Computed values

compound, space group, system, theory, result, expt.
LiGaO2, P4/mmm, -1.6% uniaxial strain along [001], LDA, E_strained − E_unstrained 3.792 meV per atom; uniaxial normal stress (compression negative) -9.489 GPa, -
zinc blende aluminium phosphide, No. 216, -, PBE, E_form -0.64 eV/atom, formation enthalpy -160 kJ/mol